{"compound": "tetragonal TlInSe2(100) with a monoclinic LaNbO4(22-1) overlayer", "method": "r2SCAN+rVV10 with HSE06 band edges", "valence-band edge of LaNbO4 above that of TlInSe2 [eV]": -2.71, "conduction-band edge of LaNbO4 above that of TlInSe2 [eV]": 1.60}
{"compound": "K(110) in contact with TaN-terminated ε-TaN-type TaN(0001)", "method": "r2SCAN+rVV10", "W_sep [J/m²]": 1.53, "interfacial work of adhesion (bounded above by 2γ of the metal) [J/m²]": 0.265, "wetting angle θ [deg]": 0, "separation between the metal and substrate slabs [angstrom]": 2.17}
{"compound": "film of rhombohedral Zr3O(10-11) on cubic HgF2(100)", "method": "r2SCAN+rVV10", "d_min (film–substrate) [angstrom]": 1.93, "interfacial dipole shift [eV]": -3.71}
{"compound": "film of face-centered cubic Al(110) on tetragonal LaCuOSe(102), fit 3", "method": "r2SCAN+rVV10", "d_min (film–substrate) [angstrom]": 1.82, "interfacial dipole shift [eV]": 0.910}
{"compound": "I4/mcm W5Si3(101) on Im-3m Ta(110), fit 2", "method": "r2SCAN+rVV10", "W_sep [J/m²]": 4.86, "d_min (film–substrate) [angstrom]": 2.57, "work function difference (W5Si3 minus Ta) [eV]": -0.168}
{"compound": "1L MoSSe (Se side down) on a TaN(110) electrode", "method": "r2SCAN+rVV10 with HSE06 band edges", "remark": "this method failed a lab check: a barrier's change between two contacts, against spectra", "Schottky barrier Φn [eV]": 0.572, "Schottky barrier Φp [eV]": 1.38}
{"compound": "orthorhombic CaTiO3(100) with an orthorhombic GaO2H(100) overlayer", "method": "r2SCAN+rVV10 with HSE06 band edges", "valence-band edge of GaO2H above that of CaTiO3 [eV]": -0.100, "conduction-band edge of GaO2H above that of CaTiO3 [eV]": 1.50}
{"compound": "film of hexagonal TaB2(0001) on body-centered cubic W(110)", "method": "r2SCAN+rVV10", "W_sep [J/m²]": 5.90, "d_min (film–substrate) [angstrom]": 2.62, "work function difference (TaB2 minus W) [eV]": -0.0753}
{"compound": "film of orthorhombic perovskite YScO3(001) on trigonal Si3N4(10-10)", "method": "r2SCAN+rVV10", "W_sep [J/m²]": 4.17, "d_min (film–substrate) [angstrom]": 1.67, "interfacial dipole shift [eV]": -3.42}
{"compound": "GaAs/Al0.6875Ga0.3125As0.6875P0.3125 heterostructure, pseudomorphic on GaAs(001)", "method": "HSE06 + spin-orbit coupling", "conduction-band edge of Al0.6875Ga0.3125As0.6875P0.3125 above that of GaAs [eV]": 0.102, "valence-band edge of GaAs above that of Al0.6875Ga0.3125As0.6875P0.3125 [eV]": 0.494, "calculated band gap of GaAs [eV]": 1.30, "calculated band gap of Al0.6875Ga0.3125As0.6875P0.3125 [eV]": 1.90}
{"compound": "monoclinic Ni3Sn4(100) contact on post-perovskite CaPtO3(011)", "method": "r2SCAN+rVV10 with HSE06 band edges", "remark": "this method failed a lab check: a barrier's change between two metals on one substrate", "Schottky barrier Φn [eV]": 1.42, "Schottky barrier Φp [eV]": 1.68}
{"compound": "1L PtSe2 on a Ta2Se electrode", "method": "r2SCAN+rVV10 with HSE06 band edges", "remark": "this method failed a lab check: a barrier's change between two contacts, against spectra", "Schottky barrier Φn [eV]": 0.407, "Schottky barrier Φp [eV]": 1.33}
{"compound": "film of cubic In2O3(100) on tetragonal ZnP2(001)", "method": "r2SCAN+rVV10", "W_sep [J/m²]": 1.06, "d_min (film–substrate) [angstrom]": 1.55, "interfacial dipole shift [eV]": 1.29}
{"compound": "D03 Fe3Si(110) contact on orthorhombic perovskite GdGaO3(001)", "method": "r2SCAN+rVV10 with HSE06 band edges", "remark": "this method failed a lab check: a barrier's change between two metals on one substrate; 4f levels left out", "Schottky barrier Φn [eV]": 2.12, "Schottky barrier Φp [eV]": 3.70}
{"compound": "Ti3Zr–a-HfO2 interface", "method": "r2SCAN", "remark": "a learned potential made the glass; this method failed a lab check: effective work function on HfO₂", "effective work function (EWF) [eV]": 3.57}
{"compound": "1L PtSe2 on a Cd(0001) electrode", "method": "r2SCAN+rVV10 with HSE06 band edges", "remark": "this method failed a lab check: a barrier's change between two contacts, against spectra", "Schottky barrier Φn [eV]": 0.554, "Schottky barrier Φp [eV]": 1.19}
{"compound": "film of orthorhombic BaAg2(011) on zircon-type YVO4(100)", "method": "r2SCAN+rVV10", "d_min (film–substrate) [angstrom]": 2.59, "interfacial dipole shift [eV]": -2.13}
{"compound": "1L PtSe2 on a TiC(100) electrode", "method": "r2SCAN+rVV10", "unrelaxed work of separation W_sep [J/m²]": 0.703, "sheet-to-surface distance [angstrom]": 2.72, "contact work function [eV]": 4.64, "sheet-induced vacuum level shift [eV]": 0.120}
{"compound": "film of cubic CoSi(100) on cubic TiN(100)", "method": "r2SCAN+rVV10", "W_sep [J/m²]": 2.64, "d_min (film–substrate) [angstrom]": 1.98, "work function difference (CoSi minus TiN) [eV]": 1.81}
{"compound": "tetragonal InGaAs2(100) [zincblende (110)] with a cubic Rb2PbCl6(110) overlayer", "method": "r2SCAN+rVV10 with HSE06 band edges", "valence-band edge of Rb2PbCl6 above that of InGaAs2 [eV]": -2.37, "conduction-band edge of Rb2PbCl6 above that of InGaAs2 [eV]": -0.647}
{"compound": "film of tetragonal Zn3P2(001) on cubic CaS(100)", "method": "r2SCAN+rVV10", "W_sep [J/m²]": 0.636, "d_min (film–substrate) [angstrom]": 2.38, "interfacial dipole shift [eV]": 2.18}
{"compound": "Hf6NZn6", "space_group": "Fd-3m", "method": "r2SCAN", "density [g/cm^3]": 11.64, "decomposition energy (negative if stable) [meV per atom]": -6, "cohesion energy [eV per atom]": 4.54, "N(EF) [per eV per atom]": 0.80}
{"compound": "film of B2 HoHg(100) on cubic Laves phase MgCu2(100)", "method": "r2SCAN+rVV10", "W_sep [J/m²]": 2.65, "d_min (film–substrate) [angstrom]": 2.58, "work function difference (HoHg minus MgCu2) [eV]": -0.889}
{"compound": "film of cubic ScAs(100) on orthorhombic Bi2GeO5(110), fit 2", "method": "r2SCAN+rVV10", "d_min (film–substrate) [angstrom]": 2.08, "interfacial dipole shift [eV]": 1.43}